First-principles data

clean surface of InGaZnO4 in the amorphous phase, surface Ga atom (bonded to 3 O, and to N of the adsorbate; 1.1 Å below the adsorbate-free surface's top heavy atom) beside intact adsorbed SiH(NMe2)3, surface coverage 0.86 nm⁻² | r2SCAN+rVV10 (remark: one small patch, and a learned potential made the glass; at best metastable, as a reacted form is lower; a bond of the surface opens) | shortest Ga–O bond length: 1.78 Å | largest bonded Ga–O distance: 1.97 Å | r(Ga_surf–N_ads): 1.94 Å